Relaxed structures from a DFT study of the etch step (*Si)3SiBr + H2O(g) + H2O(g) → (*Si)3Si(OH) + HBr(g) + H2O(g) (H2O replacing Br, with a second H2O as the proton's relay) on Si(111), with one Br on each top Si atom

They can include metastable forms, forms that only their symmetry keeps from distorting, and reference structures, such as a clean host or a free molecule. Many lattices were held, and may come from another functional. Learned potentials proposed many of the starting structures, and made any amorphous part.

A slab (9 Br, 9 H and 54 Si atoms), relaxed in r2SCAN+rVV10 with the first 27 atoms held:
72
Lattice="11.531 0 0 -5.7655 9.9861 0 0 0 30" pbc="T T F"
H 1.922 1.11 6
H 5.765 1.11 6
H 9.609 1.11 6
H 0 4.438 6
H 3.844 4.438 6
H 7.687 4.438 6
H -1.922 7.767 6
H 1.922 7.767 6
H 5.766 7.767 6
Si 1.922 1.11 7.496
Si 5.765 1.11 7.496
Si 9.609 1.11 7.496
Si 0 4.438 7.496
Si 3.844 4.438 7.496
Si 7.687 4.438 7.496
Si -1.922 7.767 7.496
Si 1.922 7.767 7.496
Si 5.766 7.767 7.496
Si 0 0 8.28
Si 3.844 0 8.28
Si 7.687 0 8.28
Si -1.922 3.329 8.28
Si 1.922 3.329 8.28
Si 5.766 3.329 8.28
Si -3.844 6.657 8.28
Si 0 6.657 8.28
Si 3.844 6.657 8.28
Si -1.921 3.327 10.628
Si 1.923 3.326 10.628
Si 5.768 3.327 10.627
Si -3.842 6.656 10.628
Si 0.001 6.655 10.627
Si 3.845 6.656 10.627
Si -5.764 9.984 10.627
Si -1.921 9.984 10.628
Si 1.923 9.984 10.629
Si 0.002 2.218 11.413
Si 3.846 2.217 11.412
Si 7.689 2.216 11.413
Si -1.92 5.545 11.415
Si 1.924 5.546 11.412
Si 5.767 5.545 11.414
Si -3.843 8.875 11.414
Si 0.002 8.873 11.414
Si 3.846 8.876 11.413
Si 0.002 2.214 13.767
Si 3.847 2.218 13.767
Si 7.689 2.217 13.768
Si -1.918 5.545 13.769
Si 1.926 5.545 13.766
Si 5.77 5.547 13.768
Si -3.842 8.875 13.768
Si 0.003 8.874 13.769
Si 3.844 8.874 13.768
Si 1.927 1.108 14.535
Si 5.768 1.107 14.536
Si 9.611 1.106 14.535
Si 0.005 4.433 14.533
Si 3.849 4.437 14.533
Si 7.692 4.436 14.536
Si -1.919 7.765 14.535
Si 1.924 7.763 14.535
Si 5.768 7.766 14.535
Br 1.927 1.104 16.759
Br 5.77 1.103 16.761
Br 9.614 1.106 16.76
Br 0.006 4.429 16.757
Br 3.849 4.433 16.757
Br 7.692 4.43 16.761
Br -1.917 7.76 16.76
Br 1.928 7.764 16.76
Br 5.772 7.759 16.759

A slab (9 Br, 13 H, 2 O and 54 Si atoms), relaxed in r2SCAN+rVV10 with the first 27 atoms held:
78
Lattice="11.531 0 0 -5.7655 9.9861 0 0 0 30" pbc="T T F"
H 1.922 1.11 6
H 5.765 1.11 6
H 9.609 1.11 6
H 0 4.438 6
H 3.844 4.438 6
H 7.687 4.438 6
H -1.922 7.767 6
H 1.922 7.767 6
H 5.766 7.767 6
Si 1.922 1.11 7.496
Si 5.765 1.11 7.496
Si 9.609 1.11 7.496
Si 0 4.438 7.496
Si 3.844 4.438 7.496
Si 7.687 4.438 7.496
Si -1.922 7.767 7.496
Si 1.922 7.767 7.496
Si 5.766 7.767 7.496
Si 0 0 8.28
Si 3.844 0 8.28
Si 7.687 0 8.28
Si -1.922 3.329 8.28
Si 1.922 3.329 8.28
Si 5.766 3.329 8.28
Si -3.844 6.657 8.28
Si 0 6.657 8.28
Si 3.844 6.657 8.28
Si 0.001 0 10.627
Si 3.844 0 10.628
Si 7.688 -0.001 10.628
Si -1.921 3.329 10.628
Si 1.922 3.329 10.627
Si 5.766 3.329 10.628
Si -3.842 6.657 10.628
Si 0 6.657 10.627
Si 3.845 6.658 10.628
Si 0.001 2.218 11.412
Si 3.844 2.219 11.414
Si 7.689 2.218 11.413
Si -1.92 5.547 11.416
Si 1.923 5.548 11.411
Si 5.768 5.548 11.412
Si -3.843 8.876 11.414
Si 0.001 8.875 11.413
Si 3.845 8.876 11.414
Si 0.002 2.224 13.766
Si 3.84 2.221 13.77
Si 7.693 2.22 13.768
Si -1.918 5.546 13.772
Si 1.916 5.548 13.765
Si 5.77 5.551 13.767
Si -3.843 8.877 13.768
Si -0.001 8.874 13.768
Si 3.845 8.879 13.769
Si 1.92 1.109 14.537
Si 5.767 1.111 14.522
Si 9.615 1.111 14.538
Si 3.844 4.444 14.523
Si 7.69 4.439 14.536
Si -1.923 7.766 14.537
Si 1.924 7.767 14.533
Si 5.767 7.769 14.536
Si 0.001 4.437 14.552
Br 1.881 1.118 16.761
Br 5.783 1.094 16.759
Br 9.615 1.116 16.761
Br 0.032 4.403 16.765
Br 7.694 4.437 16.762
Br 3.826 4.462 16.754
Br -1.92 7.766 16.761
Br 1.922 7.771 16.758
Br 5.765 7.764 16.76
H 3.887 2.112 18.467
O 3.771 2.282 19.411
O 0.976 2.828 19.518
H 1.937 2.686 19.581
H 4.452 2.927 19.624
H 0.624 2.482 20.343

A slab (9 Br, 13 H, 2 O and 54 Si atoms), relaxed in r2SCAN+rVV10 with the first 27 atoms held:
78
Lattice="11.531 0 0 -5.7655 9.9861 0 0 0 30" pbc="T T F"
H 1.922 1.11 6
H 5.765 1.11 6
H 9.609 1.11 6
H 0 4.438 6
H 3.844 4.438 6
H 7.687 4.438 6
H -1.922 7.767 6
H 1.922 7.767 6
H 5.766 7.767 6
Si 1.922 1.11 7.496
Si 5.765 1.11 7.496
Si 9.609 1.11 7.496
Si 0 4.438 7.496
Si 3.844 4.438 7.496
Si 7.687 4.438 7.496
Si -1.922 7.767 7.496
Si 1.922 7.767 7.496
Si 5.766 7.767 7.496
Si 0 0 8.28
Si 3.844 0 8.28
Si 7.687 0 8.28
Si -1.922 3.329 8.28
Si 1.922 3.329 8.28
Si 5.766 3.329 8.28
Si -3.844 6.657 8.28
Si 0 6.657 8.28
Si 3.844 6.657 8.28
Si -1.908 3.313 10.633
Si 1.928 3.324 10.634
Si 5.76 3.318 10.63
Si -3.844 6.67 10.615
Si 0.005 6.656 10.625
Si 3.841 6.658 10.626
Si -5.753 9.978 10.632
Si -1.933 9.978 10.631
Si 1.921 9.985 10.622
Si 0.021 2.205 11.441
Si 3.839 2.205 11.435
Si 7.69 2.215 11.408
Si -1.929 5.545 11.371
Si 1.923 5.543 11.422
Si 5.775 5.548 11.375
Si -0.001 8.878 11.404
Si 3.844 8.881 11.404
Si -3.843 8.872 11.456
Si -1.973 5.602 13.708
Si 5.776 5.592 13.711
Si 0.017 2.227 13.809
Si 3.836 2.221 13.799
Si 7.694 2.231 13.763
Si 1.921 5.555 13.784
Si -0.005 8.88 13.756
Si 3.843 8.887 13.755
Si -3.856 9.017 13.825
Si 5.771 1.117 14.508
Si 9.612 1.119 14.528
Si -0.07 4.491 14.459
Si 3.888 4.47 14.496
Si 7.672 4.457 14.5
Si -1.951 7.803 14.506
Si 1.92 7.781 14.526
Si 5.776 7.795 14.509
Si 1.931 1.243 14.822
O 2.041 2.715 16.082
H 1.193 3.134 16.384
Br 7.698 4.42 16.729
Br -0.225 4.534 16.738
Br 4.109 4.673 16.715
Br -1.748 7.562 16.717
Br 5.553 7.616 16.717
Br 1.853 0.053 16.807
Br 5.748 1.085 16.76
Br 9.638 1.108 16.763
Br 1.903 7.783 16.756
H 2.533 2.56 16.956
O 3.029 2.411 18.522
H 3.982 2.556 18.467
H 2.923 1.457 18.64

A slab (9 Br, 13 H, 2 O and 54 Si atoms), relaxed in r2SCAN+rVV10 with the first 27 atoms held:
78
Lattice="11.531 0 0 -5.7655 9.9861 0 0 0 30" pbc="T T F"
H 1.922 1.11 6
H 5.765 1.11 6
H 9.609 1.11 6
H 0 4.438 6
H 3.844 4.438 6
H 7.687 4.438 6
H -1.922 7.767 6
H 1.922 7.767 6
H 5.766 7.767 6
Si 1.922 1.11 7.496
Si 5.765 1.11 7.496
Si 9.609 1.11 7.496
Si 0 4.438 7.496
Si 3.844 4.438 7.496
Si 7.687 4.438 7.496
Si -1.922 7.767 7.496
Si 1.922 7.767 7.496
Si 5.766 7.767 7.496
Si 0 0 8.28
Si 3.844 0 8.28
Si 7.687 0 8.28
Si -1.922 3.329 8.28
Si 1.922 3.329 8.28
Si 5.766 3.329 8.28
Si -3.844 6.657 8.28
Si 0 6.657 8.28
Si 3.844 6.657 8.28
Si 7.686 0 10.622
Si -1.908 3.314 10.633
Si 1.927 3.324 10.634
Si 5.76 3.319 10.63
Si -3.844 6.67 10.614
Si 0.005 6.657 10.625
Si 3.841 6.659 10.626
Si -5.753 9.978 10.632
Si -1.934 9.978 10.631
Si 0.021 2.205 11.441
Si 3.839 2.206 11.435
Si 7.69 2.216 11.409
Si -1.929 5.545 11.371
Si 1.923 5.545 11.422
Si 5.775 5.548 11.376
Si -0.001 8.88 11.404
Si 3.843 8.882 11.404
Si -3.843 8.872 11.456
Si -1.97 5.602 13.708
Si 5.777 5.593 13.711
Si 0.02 2.227 13.81
Si 3.837 2.222 13.799
Si 7.695 2.232 13.763
Si 1.923 5.558 13.785
Si -0.003 8.882 13.756
Si 3.845 8.889 13.755
Si -3.854 9.016 13.825
Si 5.772 1.119 14.509
Si 9.614 1.121 14.529
Si -0.067 4.491 14.459
Si 3.889 4.471 14.497
Si 7.674 4.458 14.499
Si -1.948 7.803 14.505
Si 1.922 7.784 14.527
Si 5.778 7.798 14.509
Si 1.935 1.242 14.823
O 2.044 2.715 16.082
H 1.194 3.132 16.386
Br 7.694 4.422 16.729
Br -0.223 4.53 16.739
Br 4.105 4.683 16.717
Br -1.741 7.558 16.715
Br 5.556 7.624 16.717
Br 1.869 0.052 16.808
Br 5.75 1.091 16.759
Br 9.639 1.109 16.764
Br 1.905 7.788 16.757
H 2.536 2.557 16.955
O 3.027 2.406 18.525
H 3.965 2.634 18.498
H 3 1.444 18.619

A slab (9 Br, 13 H, 2 O and 54 Si atoms), relaxed in r2SCAN+rVV10 with the first 27 atoms held:
78
Lattice="11.531 0 0 -5.7655 9.9861 0 0 0 30" pbc="T T F"
H 1.922 1.11 6
H 5.765 1.11 6
H 9.609 1.11 6
H 0 4.438 6
H 3.844 4.438 6
H 7.687 4.438 6
H -1.922 7.767 6
H 1.922 7.767 6
H 5.766 7.767 6
Si 1.922 1.11 7.496
Si 5.765 1.11 7.496
Si 9.609 1.11 7.496
Si 0 4.438 7.496
Si 3.844 4.438 7.496
Si 7.687 4.438 7.496
Si -1.922 7.767 7.496
Si 1.922 7.767 7.496
Si 5.766 7.767 7.496
Si 0 0 8.28
Si 3.844 0 8.28
Si 7.687 0 8.28
Si -1.922 3.329 8.28
Si 1.922 3.329 8.28
Si 5.766 3.329 8.28
Si -3.844 6.657 8.28
Si 0 6.657 8.28
Si 3.844 6.657 8.28
Si 0.002 -0.001 10.627
Si 3.843 0.006 10.632
Si -1.921 3.327 10.629
Si 1.923 3.326 10.626
Si 5.767 3.329 10.626
Si -3.843 6.657 10.631
Si -0.003 6.652 10.628
Si 3.844 6.657 10.624
Si 1.921 9.984 10.627
Si 0.002 2.217 11.414
Si 3.847 2.227 11.425
Si 7.689 2.216 11.411
Si -1.924 5.544 11.423
Si 1.925 5.544 11.403
Si 5.763 5.546 11.409
Si -3.842 8.877 11.418
Si -0.002 8.872 11.409
Si 3.845 8.877 11.407
Si 0.001 2.221 13.77
Si 3.842 2.244 13.786
Si 7.692 2.22 13.766
Si -1.925 5.542 13.783
Si 1.926 5.543 13.75
Si 5.753 5.547 13.76
Si -3.843 8.881 13.774
Si -0.007 8.871 13.763
Si 3.845 8.877 13.758
Si 1.926 1.114 14.535
Si 5.766 1.107 14.509
Si 9.612 1.106 14.535
Si 0.008 4.44 14.536
Si 7.672 4.439 14.533
Si -1.926 7.763 14.542
Si 1.921 7.761 14.507
Si 5.767 7.764 14.523
Si 3.837 4.455 14.597
O 3.829 4.385 16.253
Br 5.798 1.029 16.745
Br 1.976 7.66 16.73
Br 5.722 7.676 16.747
Br 1.955 1.126 16.763
Br 9.623 1.089 16.76
Br 0.069 4.426 16.762
Br 7.619 4.415 16.764
H 3.765 5.215 16.759
Br -1.928 7.74 16.766
H 3.924 3.2 17.763
O 4 3.081 18.731
H 4.92 2.825 18.877
H 3.864 4.447 19.175
Br 3.729 5.956 19.459

A slab (9 Br, 13 H, 2 O and 54 Si atoms), relaxed in r2SCAN+rVV10 with the first 27 atoms held:
78
Lattice="11.531 0 0 -5.7655 9.9861 0 0 0 30" pbc="T T F"
H 1.922 1.11 6
H 5.765 1.11 6
H 9.609 1.11 6
H 0 4.438 6
H 3.844 4.438 6
H 7.687 4.438 6
H -1.922 7.767 6
H 1.922 7.767 6
H 5.766 7.767 6
Si 1.922 1.11 7.496
Si 5.765 1.11 7.496
Si 9.609 1.11 7.496
Si 0 4.438 7.496
Si 3.844 4.438 7.496
Si 7.687 4.438 7.496
Si -1.922 7.767 7.496
Si 1.922 7.767 7.496
Si 5.766 7.767 7.496
Si 0 0 8.28
Si 3.844 0 8.28
Si 7.687 0 8.28
Si -1.922 3.329 8.28
Si 1.922 3.329 8.28
Si 5.766 3.329 8.28
Si -3.844 6.657 8.28
Si 0 6.657 8.28
Si 3.844 6.657 8.28
Si 0.001 0 10.627
Si -1.92 3.328 10.627
Si 1.923 3.327 10.628
Si 5.766 3.327 10.627
Si -3.842 6.656 10.629
Si 0.003 6.658 10.627
Si 3.845 6.658 10.628
Si -1.921 9.985 10.628
Si 1.922 9.985 10.627
Si 0.002 2.22 11.414
Si 3.844 2.218 11.413
Si 7.69 2.217 11.41
Si -1.917 5.547 11.412
Si 1.925 5.547 11.414
Si 5.766 5.546 11.414
Si -3.844 8.875 11.413
Si 0.002 8.875 11.416
Si 3.846 8.878 11.413
Si 0.001 2.217 13.77
Si 3.851 2.213 13.768
Si 7.687 2.212 13.762
Si -1.915 5.546 13.766
Si 1.926 5.546 13.77
Si 5.773 5.544 13.771
Si -3.838 8.879 13.769
Si 0.004 8.877 13.772
Si 3.843 8.878 13.768
Si 1.926 1.111 14.537
Si 5.77 1.106 14.549
Si 9.61 1.11 14.541
Si 0.005 4.435 14.538
Si 3.849 4.433 14.531
Si 7.698 4.432 14.526
Si -1.917 7.765 14.535
Si 1.925 7.764 14.538
Si 5.769 7.767 14.523
Br 7.703 4.407 16.749
Br 1.926 1.107 16.761
Br 9.601 1.118 16.762
Br 5.795 1.161 16.763
Br -0.001 4.434 16.762
Br 3.821 4.411 16.766
Br -1.915 7.771 16.763
Br 1.924 7.77 16.763
Br 5.758 7.791 16.76
H 5.557 5.56 18.49
O 5.88 5.453 19.395
H 6.658 6.02 19.432
O 6.607 2.688 19.507
H 6.33 3.621 19.535
H 6.477 2.37 20.405

A slab (9 Br, 13 H, 2 O and 54 Si atoms), relaxed in r2SCAN+rVV10 with the first 27 atoms held:
78
Lattice="11.531 0 0 -5.7655 9.9861 0 0 0 30" pbc="T T F"
H 1.922 1.11 6
H 5.765 1.11 6
H 9.609 1.11 6
H 0 4.438 6
H 3.844 4.438 6
H 7.687 4.438 6
H -1.922 7.767 6
H 1.922 7.767 6
H 5.766 7.767 6
Si 1.922 1.11 7.496
Si 5.765 1.11 7.496
Si 9.609 1.11 7.496
Si 0 4.438 7.496
Si 3.844 4.438 7.496
Si 7.687 4.438 7.496
Si -1.922 7.767 7.496
Si 1.922 7.767 7.496
Si 5.766 7.767 7.496
Si 0 0 8.28
Si 3.844 0 8.28
Si 7.687 0 8.28
Si -1.922 3.329 8.28
Si 1.922 3.329 8.28
Si 5.766 3.329 8.28
Si -3.844 6.657 8.28
Si 0 6.657 8.28
Si 3.844 6.657 8.28
Si 0.001 -0.001 10.627
Si -1.921 3.327 10.627
Si 1.922 3.328 10.628
Si 5.767 3.328 10.628
Si -3.842 6.657 10.628
Si 0.001 6.657 10.627
Si 3.845 6.657 10.629
Si -1.921 9.984 10.628
Si 1.922 9.984 10.628
Si 0.001 2.218 11.414
Si 3.845 2.217 11.413
Si 7.689 2.217 11.414
Si -1.92 5.546 11.412
Si 1.923 5.547 11.412
Si 5.768 5.547 11.416
Si -3.843 8.876 11.413
Si 0.001 8.875 11.416
Si 3.845 8.876 11.414
Si 0.003 2.219 13.769
Si 3.845 2.213 13.767
Si 7.691 2.218 13.768
Si 1.92 5.548 13.767
Si 5.773 5.546 13.774
Si -1.916 5.553 13.765
Si -3.835 8.875 13.767
Si 0.001 8.873 13.771
Si 3.845 8.876 13.769
Si 1.922 1.106 14.539
Si 5.77 1.107 14.534
Si 9.613 1.109 14.536
Si 0 4.436 14.539
Si 3.845 4.435 14.521
Si 7.698 4.437 14.535
Si -1.917 7.766 14.549
Si 1.925 7.766 14.539
Si 5.771 7.769 14.532
Br 1.925 1.1 16.762
Br 5.762 1.1 16.76
Br 9.609 1.109 16.76
Br -0.006 4.439 16.759
Br 3.81 4.423 16.759
Br 7.711 4.441 16.761
Br -1.96 7.724 16.761
Br 1.926 7.762 16.763
Br 5.777 7.796 16.763
H 5.525 5.677 18.467
O 5.788 5.645 19.397
H 7.558 6.247 19.508
O -3.039 6.524 19.519
H 5.699 4.719 19.641
H -2.932 6.979 20.358

A slab (9 Br, 13 H, 2 O and 54 Si atoms), relaxed in r2SCAN+rVV10 with the first 27 atoms held:
78
Lattice="11.531 0 0 -5.7655 9.9861 0 0 0 30" pbc="T T F"
H 1.922 1.11 6
H 5.765 1.11 6
H 9.609 1.11 6
H 0 4.438 6
H 3.844 4.438 6
H 7.687 4.438 6
H -1.922 7.767 6
H 1.922 7.767 6
H 5.766 7.767 6
Si 1.922 1.11 7.496
Si 5.765 1.11 7.496
Si 9.609 1.11 7.496
Si 0 4.438 7.496
Si 3.844 4.438 7.496
Si 7.687 4.438 7.496
Si -1.922 7.767 7.496
Si 1.922 7.767 7.496
Si 5.766 7.767 7.496
Si 0 0 8.28
Si 3.844 0 8.28
Si 7.687 0 8.28
Si -1.922 3.329 8.28
Si 1.922 3.329 8.28
Si 5.766 3.329 8.28
Si -3.844 6.657 8.28
Si 0 6.657 8.28
Si 3.844 6.657 8.28
Si -1.922 3.328 10.628
Si 1.922 3.327 10.629
Si 5.767 3.327 10.628
Si -3.841 6.658 10.626
Si 0.001 6.656 10.628
Si 3.845 6.657 10.628
Si -5.765 9.985 10.627
Si -1.92 9.984 10.628
Si 1.922 9.985 10.629
Si 0 2.217 11.412
Si 3.845 2.216 11.413
Si 7.689 2.217 11.415
Si -1.921 5.547 11.413
Si 1.923 5.547 11.414
Si 5.769 5.547 11.408
Si -3.843 8.876 11.413
Si 0.002 8.874 11.416
Si 3.845 8.875 11.415
Si 0 2.214 13.766
Si 3.841 2.213 13.768
Si 7.688 2.217 13.77
Si -1.922 5.548 13.768
Si 1.92 5.543 13.769
Si 5.771 5.548 13.761
Si -3.842 8.877 13.766
Si 0 8.874 13.773
Si 3.845 8.875 13.771
Si 1.919 1.107 14.541
Si 5.766 1.108 14.538
Si 9.61 1.108 14.54
Si -0.003 4.432 14.532
Si 3.85 4.437 14.517
Si 7.689 4.437 14.537
Si -1.922 7.766 14.538
Si 1.924 7.761 14.535
Si 5.769 7.765 14.533
Br 3.879 4.448 16.746
Br 1.928 1.12 16.762
Br 5.779 1.104 16.768
Br 9.614 1.108 16.763
Br -0.007 4.418 16.756
Br 7.688 4.435 16.761
Br -1.924 7.775 16.761
Br 1.928 7.776 16.771
Br 5.781 7.772 16.757
H 3.83 2.23 18.614
H 1.925 5.392 18.686
H 2.922 3.131 19.444
O 1.873 4.786 19.434
O 3.464 2.329 19.499
H 1.947 5.338 20.218

A slab (9 Br, 13 H, 2 O and 54 Si atoms), relaxed in r2SCAN+rVV10 with the first 27 atoms held:
78
Lattice="11.531 0 0 -5.7655 9.9861 0 0 0 30" pbc="T T F"
H 1.922 1.11 6
H 5.765 1.11 6
H 9.609 1.11 6
H 0 4.438 6
H 3.844 4.438 6
H 7.687 4.438 6
H -1.922 7.767 6
H 1.922 7.767 6
H 5.766 7.767 6
Si 1.922 1.11 7.496
Si 5.765 1.11 7.496
Si 9.609 1.11 7.496
Si 0 4.438 7.496
Si 3.844 4.438 7.496
Si 7.687 4.438 7.496
Si -1.922 7.767 7.496
Si 1.922 7.767 7.496
Si 5.766 7.767 7.496
Si 0 0 8.28
Si 3.844 0 8.28
Si 7.687 0 8.28
Si -1.922 3.329 8.28
Si 1.922 3.329 8.28
Si 5.766 3.329 8.28
Si -3.844 6.657 8.28
Si 0 6.657 8.28
Si 3.844 6.657 8.28
Si 0.001 0 10.627
Si -1.922 3.33 10.628
Si 1.923 3.328 10.628
Si 5.767 3.329 10.626
Si -3.842 6.657 10.627
Si 0.001 6.657 10.628
Si 3.845 6.657 10.628
Si -1.921 9.985 10.628
Si 1.922 9.984 10.628
Si 0.001 2.219 11.413
Si 3.847 2.218 11.41
Si 7.689 2.218 11.412
Si -1.92 5.548 11.415
Si 1.924 5.547 11.415
Si 5.768 5.548 11.413
Si -3.844 8.876 11.412
Si 0.001 8.875 11.415
Si 3.846 8.876 11.414
Si 0.006 2.219 13.768
Si 3.851 2.219 13.762
Si 7.685 2.219 13.767
Si -1.919 5.55 13.771
Si 1.926 5.547 13.77
Si 5.769 5.547 13.767
Si -3.833 8.875 13.766
Si 0 8.874 13.77
Si 3.845 8.873 13.771
Si 1.93 1.109 14.526
Si 5.767 1.105 14.54
Si 9.612 1.11 14.523
Si 0.002 4.438 14.535
Si 3.848 4.437 14.535
Si 7.692 4.438 14.534
Si 1.922 7.766 14.539
Si 5.773 7.768 14.529
Si -1.916 7.764 14.551
Br 1.96 1.099 16.748
Br 5.754 1.105 16.762
Br 9.578 1.116 16.759
Br -0.003 4.441 16.763
Br 3.844 4.433 16.759
Br 7.686 4.436 16.759
Br 5.773 7.727 16.763
Br -1.951 7.81 16.764
Br 1.923 7.768 16.763
H 5.612 9.818 18.471
O 0.103 0.055 19.377
H 0.038 1.016 19.405
O -2.919 9.276 19.506
H -3.867 9.502 19.521
H -2.733 8.963 20.396

A slab (8 Br, 10 H, 1 O and 54 Si atoms), relaxed in r2SCAN+rVV10 with the first 27 atoms held:
73
Lattice="11.531 0 0 -5.7655 9.9861 0 0 0 30" pbc="T T F"
H 1.922 1.11 6
H 5.765 1.11 6
H 9.609 1.11 6
H 0 4.438 6
H 3.844 4.438 6
H 7.687 4.438 6
H -1.922 7.767 6
H 1.922 7.767 6
H 5.766 7.767 6
Si 1.922 1.11 7.496
Si 5.765 1.11 7.496
Si 9.609 1.11 7.496
Si 0 4.438 7.496
Si 3.844 4.438 7.496
Si 7.687 4.438 7.496
Si -1.922 7.767 7.496
Si 1.922 7.767 7.496
Si 5.766 7.767 7.496
Si 0 0 8.28
Si 3.844 0 8.28
Si 7.687 0 8.28
Si -1.922 3.329 8.28
Si 1.922 3.329 8.28
Si 5.766 3.329 8.28
Si -3.844 6.657 8.28
Si 0 6.657 8.28
Si 3.844 6.657 8.28
Si 0.001 0 10.628
Si -1.92 3.33 10.628
Si 1.922 3.329 10.626
Si 5.767 3.327 10.623
Si -3.841 6.657 10.629
Si 0.007 6.654 10.634
Si 3.845 6.658 10.626
Si -1.922 9.981 10.628
Si 1.922 9.984 10.628
Si 0.001 2.219 11.414
Si 3.844 2.217 11.398
Si 7.689 2.218 11.409
Si -1.918 5.548 11.42
Si 1.933 5.543 11.424
Si 5.766 5.546 11.404
Si -3.845 8.875 11.418
Si 0.002 8.874 11.42
Si 3.845 8.877 11.414
Si 3.84 2.226 13.744
Si 0.001 2.22 13.769
Si 7.69 2.22 13.762
Si -1.915 5.547 13.78
Si 1.941 5.539 13.783
Si 5.751 5.54 13.752
Si -3.848 8.874 13.776
Si 0.004 8.871 13.779
Si 3.845 8.875 13.769
Si 1.928 1.111 14.525
Si 5.757 1.116 14.509
Si 9.61 1.109 14.533
Si 0.011 4.439 14.54
Si 7.678 4.445 14.515
Si -1.923 7.768 14.541
Si 1.928 7.76 14.54
Si 5.763 7.754 14.529
Si 3.849 4.424 14.587
O 3.793 4.438 16.231
Br 5.709 1.206 16.749
H 4.448 3.907 16.702
Br 9.593 1.118 16.759
Br 1.938 1.155 16.753
Br 0.034 4.442 16.765
Br 7.609 4.45 16.751
Br 1.933 7.749 16.765
Br 5.734 7.726 16.756
Br -1.927 7.778 16.768

A slab (8 Br, 10 H, 1 O and 54 Si atoms), relaxed in r2SCAN+rVV10 with the first 27 atoms held:
73
Lattice="11.531 0 0 -5.7655 9.9861 0 0 0 30" pbc="T T F"
H 1.922 1.11 6
H 5.766 1.11 6
H 9.609 1.11 6
H 0 4.438 6
H 3.844 4.438 6
H 7.687 4.438 6
H -1.922 7.767 6
H 1.922 7.767 6
H 5.766 7.767 6
Si 1.922 1.11 7.496
Si 5.766 1.11 7.496
Si 9.609 1.11 7.496
Si 0 4.438 7.496
Si 3.844 4.438 7.496
Si 7.687 4.438 7.496
Si -1.922 7.767 7.496
Si 1.922 7.767 7.496
Si 5.766 7.767 7.496
Si 0 0 8.28
Si 3.844 0 8.28
Si 7.687 0 8.28
Si -1.922 3.329 8.28
Si 1.922 3.329 8.28
Si 5.766 3.329 8.28
Si -3.844 6.658 8.28
Si 0 6.658 8.28
Si 3.844 6.658 8.28
Si -1.921 3.329 10.628
Si 1.924 3.327 10.623
Si 5.768 3.328 10.625
Si -0.001 6.657 10.627
Si 3.847 6.658 10.625
Si 7.684 6.654 10.634
Si -5.763 9.984 10.627
Si -1.92 9.982 10.628
Si 1.923 9.985 10.629
Si 0.002 2.218 11.407
Si 3.847 2.218 11.4
Si 7.69 2.218 11.413
Si -1.921 5.546 11.419
Si 1.926 5.547 11.4
Si 5.761 5.542 11.423
Si -3.843 8.875 11.42
Si 0.003 8.875 11.418
Si 3.847 8.876 11.413
Si 3.85 2.23 13.748
Si 1.939 5.542 13.747
Si 0.001 2.216 13.761
Si 7.688 2.219 13.767
Si -1.923 5.545 13.778
Si 5.754 5.538 13.781
Si -3.845 8.871 13.779
Si 0.007 8.875 13.776
Si 3.847 8.873 13.768
Si 1.936 1.115 14.511
Si 5.762 1.112 14.527
Si 9.611 1.108 14.53
Si 0.016 4.441 14.508
Si 7.683 4.438 14.539
Si -1.916 7.767 14.54
Si 1.928 7.755 14.526
Si 5.766 7.758 14.541
Si 3.841 4.431 14.585
O 3.898 4.464 16.228
Br 1.982 1.187 16.749
H 3.172 4.047 16.709
Br 0.101 4.445 16.746
Br 5.754 1.148 16.755
Br 9.628 1.121 16.757
Br 7.664 4.44 16.764
Br 1.963 7.727 16.754
Br 5.762 7.743 16.766
Br -1.912 7.768 16.766
